Crystal & Symmetry & Theory & Atomic volume [Å³/atom] \\
\hline
C$_{16}$H$_{15}$F$_6$N$_2$P & No. 2 & r2SCAN+rVV10 & 10 \\
intermetallic Zr$_2$In$_9$ & No. 164 & r2SCAN meta-GGA & 24 \\
intermetallic Y$_6$Mg$_5$Ga & No. 65 & r2SCAN meta-GGA & 27 \\
Bi$_4$Ca$_8$H$_2$O & No. 139 & r2SCAN+rVV10 & 25 \\
CaPbIn$_2$O$_6$ (calcium lead indium oxide) & No. 146 & r2SCAN meta-GGA & 14 \\
PuSeBr & Pmmn & r2SCAN+rVV10 & 32 \\
Pb4LuSb3O13 & R3m & r2SCAN meta-GGA & 14 \\
FrCuPaSe$_3$ (francium copper protactinium selenide) & No. 63 & r2SCAN+rVV10 & 30 \\